{"formula": "VCu23O24", "sg": "P-1", "xc": "r2SCAN+U", "ρ [g cm⁻³]": 6.33}
{"formula": "Au8VO32As7", "sg": "C2", "xc": "r2SCAN", "ρ [g cm⁻³]": 5.94, "energy relative to competing phases [meV/atom]": 5, "energy of cohesion [eV per atom]": 3.82}
{"formula": "Ga8As7P", "sg": "F-43m", "xc": "DD-r2SCANH with spin-orbit coupling", "computed bandgap energy [eV]": 1.42}
{"formula": "Sm3SbO7", "sg": "Cmcm", "xc": "r2SCAN", "remark": "4f moments left out", "magnetic moment [μB/atom]": 0.00}